Calculated properties

At the GGA-PBE level, the point defect Cᵢ⁰ in tetragonal B₂Ta₃ [P4/mbm, tetragonal] (30-atom cell) shows a largest shift of a host atom of 0.291 Å. According to r²SCAN, the point defect Siᵢ⁰ in β-NaFeO2-type magnesium silicon nitride (32-atom cell) has a largest shift of a host atom of 0.914 Å. At the GGA-PBEsol level, the point defect Hᵢ⁰ in willemite-II trisilicon tetranitride (28-atom cell) shows a largest shift of a host atom of 0.091 Å. At the PBE+D3(BJ) level, a neutral Cu interstitial in trigonal Te [P3221] (27-atom cell) shows a largest shift of a host atom of 0.255 Å. At the r²SCAN level, the point defect Cuᵢ⁰ in monoclinic ordered GaP₀.₅As₀.₅ [Pm, monoclinic] (24-atom cell) shows a largest shift of a host atom of 0.054 Å. At the GGA-PBEsol level, the point defect Feᵢ⁰ in tetragonal Ba₂FeNbO₆ (barium ferroniobate) [P4/mmm, tetragonal] (30-atom cell) (remark: not the ground state) shows a largest shift of a host atom of 0.498 Å. At the GGA-PBEsol level, the point defect Hᵢ⁰ in tetragonal N₃Ti₂Zr [I4/mmm, tetragonal] (30-atom cell) shows a largest shift of a host atom of 0.148 Å. According to PBE+D3(BJ), the point defect Oᵢ⁰ in β-vanadia (28-atom cell) has a largest shift of a host atom of 0.678 Å. According to GGA-PBEsol, the point defect Va_O⁰ in tetragonal ZrGeO₄ (zirconium orthogermanate) [I4₁/a, tetragonal] (24-atom cell) has a largest shift of a host atom of 0.323 Å. According to GGA-PBE, a neutral Pb interstitial in Ba5Al5Pb [P-6m2] (33-atom cell) has a largest shift of a host atom of 3.593 Å. At the GGA-PBEsol level, the point defect Cᵢ⁰ in tetragonal CSi₃ [P4̄m2, tetragonal] (32-atom cell) shows a largest shift of a host atom of 0.677 Å. According to GGA-PBE, the point defect Pᵢ⁰ in rhombohedral Al₂NP [R3m, rhombohedral] (28-atom cell) has a largest shift of a host atom of 1.100 Å.